Calculated properties

[HISS] O-vacancy defect near the HfO₂(100) (orthorhombic)/Al₂O₃ (amorphous) interface, a-Al₂O₃ side, 0.1 Å from interface 2, local coordination 2 Al + 2 Hf (remark: one site in one model; a metastable level in HSE06; a lower structure may be missing; the same calculation in HSE06 missed its lab check): trap level E_t(+2/+1) referenced to E_V of orthorhombic HfO₂ = 5.13 eV